{"compound": "WS2: monolayer WS2 with 1 O and 2 H added, and 2 W removed, structure 2048aa", "method": "r2SCAN", "ΔE vs. initial structure [eV]": -0.14}